Computed values

DFT (r2SCAN) run on trigonal Al6PdSc2 [P-3m1, no. 164] finished: absorption of a small sphere in water (400 to 700 nm) = 14 μm²/μm³, absorption of a small sphere in water (700 to 1350 nm) = 4.4 μm²/μm³
DFT (r2SCAN) run on orthorhombic Sn2AgMg2 [Cmmm, no. 65] finished: absorption of a small sphere in water (400 to 700 nm) = 8.6 μm²/μm³, absorption of a small sphere in water (700 to 1350 nm) = 1.1 μm²/μm³